amorphous HfO2 with 6.7 OH per nm², bis(ethylcyclopentadienyl)ruthenium adsorbed on a full inhibitor layer of acetylacetone (enol) (bound by Hacac + OH* → C5H7O2* + H2O; 3.3 per nm²), 1.19 nm² cell; optB88-vdW//r2SCAN+rVV10 (remark: not checked against measurements; crowded by its periodic images; one patch of a glass that a learned potential made); energy of molecular adsorption, with negative values meaning bound -1.05 eV
bare cobalt(0001), tricarbonyl(trimethylenemethane)ruthenium adsorbed on a full inhibitor layer of aniline (bound by aniline → C6H6N* + ½ H2; 2.0 per nm²), less one molecule per cell,, A = 1.47 nm² per cell; rev-vdW-DF2//r2SCAN+rVV10 (remark: not checked against measurements); energy of molecular adsorption, with negative values meaning bound -0.56 eV
amorphous Si3N4 with 4.3 NH2 and 4.3 NH per nm², HfCl4 adsorbed on a full inhibitor layer of 1,2-ethanedithiol (bound by ethanedithiol + NH2* → C2H5S2* + NH3; 3.4 per nm²), less one molecule per cell,, 1.16 nm² cell; HSE06-D3(BJ)//r2SCAN+rVV10 (remark: not checked against measurements; one patch of a glass that a learned potential made; the reference layer relaxed to a lower form; the slab has a lower form); energy of molecular adsorption, with negative values meaning bound -1.55 eV
a-SiO2 with a surface OH coverage of 4.1 per nm², methoxo(methyl)bis(methylcyclopentadienyl)hafnium adsorbed on a full inhibitor layer of bis(dimethylamino)dimethylsilane (bound by SiMe2(NMe2)2 + H* → SiC4H12N* + C2H7N; 2.1 per nm²), A = 1.45 nm² per cell; r2SCAN+rVV10 (remark: not checked against measurements; one patch of a glass that a learned potential made; the slab has a lower form); energy of molecular adsorption, with negative values meaning bound -0.91 eV